HSE06+BSE predicts that SO3 in P21/c (+1% equibiaxial strain in (001)) has an E_b (lowest direct exciton) of 2.262 eV, an excitation energy of the lowest-lying bright excitonic state of 5.726 eV, an absorption edge at α = 10 μm⁻¹ of 5.585 eV, a 589 nm reflectivity of 6.659 % and an index of refraction at 589 nm of 1.696.